When a free-standing [0001] nanowire (d = 0.98 nm) of Al3Ir (P63/mmc, No. 194) (38 atoms per unit cell, composition Al28Ir10) is calculated with r2SCAN meta-GGA (remark: this method missed its lab check on elements' work functions; partly reconstructed from the ideal cut; magnetic here, unlike the bulk, perhaps spuriously), the electron work function is 4.42 eV.
We ran HSE06 hybrid DFT on P on the N site next to the N self-interstitial in wurtzite GaN (P63mc, No. 186) (charge 0, spin 1/2, about Cs symmetry, nucleus: Ga with 4 N at 1.93 to 1.96 Å, 5.07 Å from the atom with the most spin, mean of 2 alike) and found that its CQ(⁶⁹Ga) is -5.66 MHz, its quadrupole asymmetry parameter is 0.58, its Voronoi spin population of the atom is 0.004 electrons, its integrated s spin density inside the atomic PAW sphere is 0.001 electrons and its PAW-sphere p spin population of the atom is 0.003 electrons.
We ran optB88-vdW//rev-vdW-DF2 on the bond-breaking step HCOOH* → CHOH* + oxygen adatom on rhodium (111) with a preadsorbed CH2CHCH2 density of 3.0 nm⁻² (slab area 1.01 × 10⁻¹⁴ cm² per cell) (remark: not checked against measurements) and found that its reaction energy with each species adsorbed separately is 0.24 eV.
We ran r2SCAN meta-GGA on S on the O site next to Zr on the Si site in alpha-quartz O2Si (P3221, No. 154) (net spin moment: 1 μB for charge +3, 0 μB for charge +2, metastable defect configuration for charge +2) (remark: it has rearranged away from the named sites; an unsure charge correction; one vibration describes it poorly; such barriers missed their lab check, and real ones can be far lower) and found that its hole capture barrier Eb (classical, CCD, initial charge state q = +2) is 0.57 eV.
When N on O's site near the interface of amorphous HfO2 on amorphous InGa3Zn2O8 (1.5 Å into the amorphous InGa3Zn2O8 from interface 1, at a site bonded to 2 Ga + 1 Hf) is calculated with r2SCAN meta-GGA (remark: one site in one model; includes a wider rearrangement of the stack; not converged with the cell's size; an unsure charge correction; the same calculation in HSE06 missed its lab check), the disproportionation energy U_eff for 2 D^q → D^(q+1) + D^(q−1), q = +1 is 0.99 eV.
When the gas-phase ion-pair formation e⁻ + Ti(NMe2)3(O2CH) → Ti(NMe2)2(O2CH)⁻ + NMe2⁺ (rearranged) + e⁻ is calculated with PBE0-D3(BJ)//ωB97X-D3(BJ) (remark: not checked against measurements; a ground state's spin is unsure), the thermochemical threshold at 0 K is 8.54 eV.
We ran RPBE//rev-vdW-DF2 on the reaction Al(C2H5)3* → Al(C2H5)2* + C2H5* on Al-terminated RuAl(100) precovered with 2.5 acac per nm² (1.61 nm² cell, acac: acetylacetonate) (remark: the reactant is unbound in this method, so this means little) and found that its reaction barrier measured from the adsorbed reactant is 1.18 eV.
We ran r2SCAN meta-GGA on an O atom (bonded to 3 Ga; 2.80 Å from the defect) at an O vacancy holding one H (charge -1; as H on metal; the missing O was bonded to 1 Ga and 3 Zn; nearest metals Ga at 1.8 Å, Zn at 2.6 Å, Zn at 2.6 Å, Zn at 2.7 Å and Ga at 2.8 Å) in amorphous ternary oxide containing gallium and zinc in a mole ratio of 1 to 1 (remark: not checked against measurements; a learned potential made the glass; metals trap two of the electrons; includes a lasting rearrangement of the glass; without the cell's charged background, about 0.2 eV higher per unit of positive charge; with the core hole its sign may differ) and found that its initial-state O 1s binding energy relative to the average for oxygen in the defect-free film is 0.71 eV and its initial-state O 1s core-level shift (CLS) from the same atom's binding energy in the pristine structure is 0.04 eV.
When an O atom (bonded to 1 Si at 1.62 Å and 1 Al at 1.70 Å with an angle of 139°; bonded to the added Al; at the Si0.75Ge0.25/SiO2 interface at the channel's upper face) at a Si dangling bond (backed by one Ge, one O and one Si) with Al in place of the Si (charge 0; 0.7 Å into the Si0.75Ge0.25 from the Si0.75Ge0.25/SiO2 interface at the channel's upper face) in a stack of HfO2/SiO2/strained-Si0.75Ge0.25(001) stack (Si in-plane lattice parameter) is calculated with r²SCAN ΔSCF on HSE06 geometries (remark: atoms' shifts narrowly missed their lab check; one small model of the interface; the alloy is an ordered stand-in), the XPS binding-energy shift of O 1s from the same atom's defect-free value is -0.65 eV.
When an O atom (bonded to 1 Ga and 3 Zn; 2.44 Å from the defect) at an O vacancy holding two H (charge +2; as one H on metal and a hydroxyl; the missing O was bonded to 2 Ga and 1 Zn; nearest metals Ga at 1.7 Å, Zn at 2.0 Å, Ga at 2.5 Å, Zn at 2.9 Å and Ga at 3.1 Å) in amorphous ternary oxide containing gallium and zinc in a mole ratio of 2 to 1 is calculated with r2SCAN meta-GGA (remark: such values missed their lab check; a learned potential made the glass; includes a lasting rearrangement of the glass), the ¹⁷O quadrupole coupling constant (C_Q) is 3.43 MHz and the η (EFG) is 0.69.
When WSi2 (I4/mmm) (0.2 at.% excess W) is calculated with PBEsol + transition-state theory with r²SCAN vibrations (remark: the same calculation in r2SCAN missed its lab check on diffusion in compounds; a lower path may exist; may not be converged with the cell's size), the activation energy for net-transport (non-tracer) diffusion of whole formula units along the c axis at 300 °C is 3.16 eV, the log10 Dc of whole formula units (Dc in cm²/s, net transport along c, not tracer) at 100 °C is -46.1, the log10 Dc of whole formula units (Dc in cm²/s, net transport along c, not tracer) at 300 °C is -31.2 and the log10 Dc of whole formula units (Dc in cm²/s, net transport along c, not tracer) at 400 °C is -27.0.
When Y on Zr's site next to Y on Zr's site in ZrSiO4 (I41/amd) (charge -1, spin 1/2, about Cs symmetry, nucleus: Y with 8 O at 2.22 to 2.47 Å, part of the defect, 2.47 Å from the atom with the most spin) is calculated with DD-PBE0 on HSE06 geometries (remark: the isotropic part lacks core polarization), the isotropic HFCC of ⁸⁹Y is 2.92 MHz and the axial component b of the ⁸⁹Y hyperfine tensor (where A∥ = a + 2b) is 0.06 MHz.
We ran DFT (PBEsol) on wurtzite ZnS doped with 41.7% Mg on the cation sites (relaxed lattice parameters and positions (zero stress), one Zn28Mg20S48 SQS, no configurational averaging) (remark: not checked against measurements) and found that its longitudinal acoustic velocity along c (open circuit) is 6.00 km/s.
When the solute element Pb at the (110)-oriented free surface of Mo (Im-3m, No. 229) (Pb embedded in the topmost layer at the base of the step, replacing one Mo, Pb–Pb spacing 8.1 Å along the step, steps running along [1-11] between 11.5 Å terraces on non-reconstructed vicinal (5 4 -1)) is calculated with DFT (PBEsol) (remark: the guest largely left this site as it relaxed; converged only to about 0.04 eV), the work function minus that of the bare surface is 0.02 eV.
When S/Nb(110) with 4.3 S atoms nm⁻² adsorbed on the originally clean surface (periodic surface cell, 0.92 nm² in area) is calculated with RPBE//r²SCAN+rVV10 (remark: r2SCAN+rVV10 missed its lab check on level shifts), the E_vac − EF is 4.82 eV and the work function shift with respect to the unmodified surface is 0.44 eV.
We ran r²SCAN on r²SCAN+rVV10 geometries on a Si atom (bonded to 3 O and C, and to O of the surface) of intact adsorbed Si(nPr)(OMe)3 on hydroxylated m-ZrO2(-111) slab with 4.5 bridge-bonded OH per nm² of surface (surface concentration Γ = 0.75 nm⁻²) (remark: a bond of the surface opens) and found that its Bader charge on Si in the ground state is 3.10 e, its Bader charge on Si in the core-hole state, including the charge of the hole is 2.85 e and its increase in the adsorbate's Bader electron population with the core hole (an overestimate of the charge transfer) is 0.29.
When gaseous Zr(NMe2)3(SMe)⁺ (doublet, cation of: tris(dimethylamido)(methanethiolato)zirconium) is calculated with ωB97X-D3(BJ), the highest sum of Hirshfeld atomic spin populations over one dimethylamido ligand is 0.93 and the spin population on the methylthiolate ligand (Hirshfeld) is 0.03.
When a tetragonal P4mm PbZr0.5Ti0.5O3(001) ferroelectric capacitor with Pt(001) electrodes under short-circuit boundary conditions (16 cation planes thick, ending in (Zr,Ti)O2 below and PbO above, ordered alloy, fcc Pt strained to fit the film, abrupt single-domain model, polarized toward the top interface) is calculated with TASK on r²SCAN+rVV10 geometries (remark: the same calculation in HSE06 missed its lab check), the Schottky barrier for electrons ΦBn (P away from the contact) is 1.78 eV, the Schottky barrier for electrons ΦBn (P toward the contact) is 1.46 eV, the hole SBH at the interface on the tail side of the polarization vector is 1.63 eV and the hole Schottky barrier height with polarization pointing toward the interface is 1.95 eV.
When N on the O site next to Sn on the Ga site in GaInO4Zn (P2/m, No. 10) (ordered-cation model, O site with local environment Ga×2, Zn×2, mean 2.03 Å, N↑ − N↓ equivalent to 1 μB at q = +3 and 0 μB at q = +2) is calculated with HISS (remark: one charge is never the lowest (negative U); the pair isn't bound at some charges; such values missed their lab check), the emission linewidth at 0 K for electron capture by the +3 charge state is 0.54 eV.
We ran harmonic transition-state theory on r²SCAN+rVV10//rev-vdW-DF2 on the reaction PCH3* → CH3* + P* on Cu(111) (remark: the same calculation in rev-vdW-DF2 missed its lab check on barriers) and found that its 200 °C forward rate constant, log10(k/s⁻¹) is -1.4, its 300 °C forward rate constant, log10(k/s⁻¹) is 1.1, its 400 °C forward rate constant, log10(k/s⁻¹) is 2.9 and its lg(k_rev/s⁻¹) at 300 °C, site-normalised, unit coverages is 5.8.
We ran BEEF-vdW on rescaled rev-vdW-DF2 geometries on Nb in place of one Ni atom 4.2 Å below the Al/Ni-terminated NiAl(110) surface (remark: the same calculation in rev-vdW-DF2 missed its lab check on pure metals) and found that its Nb-on-Ni substitutional formation energy E_form with chemical potentials from the elemental solids (Ni ferromagnetic) is 2.19 eV.
When interstitial Pd in HfZrO4 (P21) (an ordered alloy) is calculated with HSE06 hybrid DFT (remark: a lower state may be missing; less sure for a partly filled d or f shell; a charge may not be stable; the host's gap may be too narrow; the guest may have taken a host atom's site; this method missed its lab check), the transition level ε(-2/-3) measured from the VBM is 5.16 eV and the transition level ε(-2/-3) measured down from the CBM is 0.58 eV.
When one impact of a neutral 25 eV Ar atom on initially bare TiN(100), after 11.2 exchanges per nm² of N for 2 O (incident along the normal, aimed at a point 0.1 Å from the highest Ti atom, on a line that passes 0.10 Å from Ti at the top and 1.69 Å from O 0.4 Å above the top, slab at 0 K) is calculated with r²SCAN molecular dynamics (remark: not checked against measurements; one trajectory, not a mean), the no. of slab bonds still broken at the end is 0.00.
We ran r²SCAN+rVV10 on r²SCAN geometries on the recoil ejection of H from the surface of Si(110), with one H on each top Si atom, then modified (added HF: 1.6 per nm²) (kick along the outward normal to the H atom, which has 1 H-Si bond to the surface and lies 0.71 Å below the highest atom, 1.25 nm² cell at 0 K) (remark: the same calculation in r2SCAN missed its lab check on differences between elements' cohesive energies) and found that its ΔE for removal of neutral H to infinity (all atoms frozen) is 3.90 eV.
We ran B2GP-PLYP-D3(BJ)//ωB97X-D3(BJ) on the gas-phase dissociative electron attachment e⁻ + ScCl2(NMe2) → ScCl(NMe2) + Cl⁻ (remark: not checked against measurements) and found that its thermochemical threshold at 0 K is 1.90 eV.
We ran transition-state theory with Eckart tunneling on ωB97M-V//ωB97X-D3(BJ) on the protolytic elimination of HCl from RuCl2(CO)3 + N2H4 to form Ru(NH2NH)Cl(CO)3 in the gas phase (remark: this method missed its lab check on rates; overstated, as the saddle lies below the reactants; the pair may be trapped as a complex) and found that its log10 k at 100 °C (high-pressure limit, k in cm³ molecule⁻¹ s⁻¹) is -10.7, its log10 k at 200 °C (high-pressure limit, k in cm³ molecule⁻¹ s⁻¹) is -11.6, its log10 k at 300 °C (high-pressure limit, k in cm³ molecule⁻¹ s⁻¹) is -12.1 and its log10 k at 400 °C (high-pressure limit, k in cm³ molecule⁻¹ s⁻¹) is -12.4.
We ran r²SCAN + T-matrix and Boltzmann transport on N on Sb's site in AlSb (F-43m) (charge -1, 1 unpaired electron, no free-carrier scattering, 1e20 defects/cm³) (remark: this method missed its lab check on dopants that give free carriers; the defect's scattering is probably a little low; leaves out scattering by the defect's spin or reorientation) and found that its lattice thermal conductivity κL at 300 K including only the force-constant perturbation of the defect is 27.4 W/m·K.
We ran r2SCAN meta-GGA on the 12 O atoms (those within 4 Å of the defect) at interstitial H (charge -1; as H on metal; nearest metals Ga at 1.6 Å, In at 2.4 Å, In at 3.1 Å, In at 3.3 Å and Ga at 3.6 Å) in amorphous ternary oxide containing indium and gallium in a mole ratio of 3 to 1 (remark: not checked against measurements; a learned potential made the glass; usually not the lowest form at this charge; includes a lasting rearrangement of the glass; without the cell's charged background, about 0.2 eV higher per unit of positive charge) and found that its average defect-induced change in the initial-state O 1s binding energy of the same atoms is 0.02 eV.
We ran RPBE on r²SCAN geometries on Na diffusion via vacancies in CTa2 (P-3m1, No. 164) (replacing tantalum, with a tantalum-site vacancy as its partner) (remark: the same calculation in r2SCAN missed its lab check) and found that its Q at fixed vacancy concentration is 2.61 eV.
When missing oxygen atom in amorphous In-Ga-Zn oxide with In, Ga and Zn in the atomic ratio 1:1:4 (EF = E_CBM, μ = ½E(O2)) is calculated with HSE06 (relaxed in HSE06) (remark: a learned potential made the glass; not checked against measurements), the σ(E_f) at the most stable site across samples, q = +2 is 0.19 eV.
We ran HSE06 on r²SCAN geometries on Ge3N4 (P63/m, No. 176) (β-Si3N4 structure, (0001)[-12-10] shear, other stress components relaxed) (remark: the same calculation in r2SCAN missed its lab check) and found that its ideal shear strength (estimated at the r2SCAN peak strain) is 17.7 GPa.
When a freestanding (01-12) thin film (t = 1.06 nm) of Al3Pt2 (P-3m1, No. 164) (15-layer slab) is calculated with r2SCAN meta-GGA, the density of states at the Fermi level is 0.240 states/(eV atom).